Calculations on a bilayer of SnSSe (S-Sn-Se from the bottom) in AbC BaC stacking (sites labeled bottom to top, uppercase for anions and lowercase for cations) with HSE06-D3(BJ) on r2SCAN+rVV10 geometries (remark: not checked against measurements) yield an electrostatic potential offset between vacuum plateaus (top minus bottom) of 578.0 mV.

Calculations on a ZrSSe (S-Zr-Se from the bottom) on ZrS2 bilayer in AbC BcA stacking (stacking notation starts at the bottom, capitals mark anions, common in-plane lattice imposed on the layers) with optB86b-vdW (remark: not checked against measurements) yield an electrostatic potential offset between vacuum plateaus (top minus bottom) of -15.0 mV, a rigid-layer shear (C) mode frequency of 11.2 cm^-1 and a rigid-layer breathing mode frequency of 35.9 cm^-1.